Computed values

r²SCAN's bands with HSE06's correction to the gap (without spin-orbit coupling) run on K3Cu3P2 (R-3m), temperature: 300, carriers: electrons, doping: 19 finished: computed energy gap Eg of the underlying band structure = 2.08 eV
r²SCAN's bands with HSE06's correction to the gap (without spin-orbit coupling) run on LaSnSbO6 (No. 149), temperature: 300, carriers: electrons, doping: 19 finished: computed energy gap Eg of the underlying band structure = 5.12 eV
r²SCAN's bands with HSE06's correction to the gap (without spin-orbit coupling) run on tetragonal PTO (No. 99), temperature: 300, carriers: holes, doping: 19 finished: computed energy gap Eg of the underlying band structure = 3.21 eV
r²SCAN's bands with HSE06's correction to the gap (without spin-orbit coupling) run on KLiO (No. 64), temperature: 300, carriers: electrons, doping: 19 finished: computed energy gap Eg of the underlying band structure = 4.01 eV